{"formula": "a Σ5(310) grain boundary in Cu, second form, with C in hole 2", "xc": "r²SCAN (VASP, on a learned potential's structure, cutoff ev: 450, mesh ang: 32)", "grain boundary segregation energy per defect [eV]": -0.18, "γGB [J m⁻²]": 1.16}
{"formula": "Ru (11-21) grain boundary with C at interstitial site 1", "xc": "HSE06 (VASP, on a learned potential's structure, coarse mesh)", "grain boundary segregation energy per defect [eV]": -0.64, "γGB [J m⁻²]": 0.62}
{"formula": "a Σ13(510) grain boundary in Mo with its roomy atom taken out and its tight atom taken out", "xc": "HSE06 (our DFT code, on a learned potential's structure, coarse mesh)", "grain boundary segregation energy per defect [eV]": -3.35, "γGB [J m⁻²]": 2.23}